Simulation summary

aluminium iodide [#14] was studied in r2SCAN+D4, where its net magnetization equals 0.00 μB per atom.
Within r2SCAN+rVV10, MnLaSb2 [#129] is found to have a net magnetization of 0.00 μB per atom.
U2RbO6 [#129] was studied in r2SCAN (remark: the magnetic order is undecided), where its net magnetization equals 0.00 μB per atom.
Within r2SCAN+U+rVV10, CrK3I3Cl2 [#15] (remark: the magnetic order is undecided) is found to have a net magnetization of 0.44 μB per atom.
Within PBE, hafnium silicate [#181] is found to have a net magnetization of 0.00 μB per atom.
Mg2LiNaF6 [#26] was studied in r2SCAN, where its net magnetization equals 0.00 μB per atom.
Within r2SCAN, Li6BN3 [#47] is found to have a net magnetization of 0.00 μB per atom.
Within r2SCAN+U, CrKF5 [#15] is found to have a net magnetization of 0.00 μB per atom.
Within PBE, CoCrB2 [#62] is found to have a net magnetization of 0.00 μB per atom.
LiNa7Te [#129] was studied in PBE, where its net magnetization equals 0.00 μB per atom.
rock-salt lithium bromide [#225] was studied in r2SCAN+rVV10, where its net magnetization equals 0.00 μB per atom.
Within r2SCAN, V6P2N [#189] is found to have a net magnetization of 0.00 μB per atom.
In7HgCaSr [#99] was studied in r2SCAN, where its net magnetization equals 0.00 μB per atom.
Within r2SCAN+rVV10, ReBaO4Cl [#31] is found to have a net magnetization of 0.00 μB per atom.
Within r2SCAN, BaK2O2 [#164] is found to have a net magnetization of 0.00 μB per atom.
HfNi5 [P6/mmm] was studied in PBE, where its net magnetization equals 0.19 μB per atom.